DFT results

## monoclinic InRb2CsBr4 (space group P2/m, #10)
hybrid DFT (HSE06) results
calculated Eg (direct): 4.133 eV

## trigonal Al2YSc3N6 (space group P-3m1, #164)
DD-RSH-CAM results
calculated Eg (direct): 2.347 eV

## rhombohedral RhKSe2 (space group R3m, #160)
TASK results
calculated Eg (direct): 1.572 eV

## monoclinic AsSbSeTe2 (space group C2/m, #12)
HSE12s results
calculated Eg (direct): 0.555 eV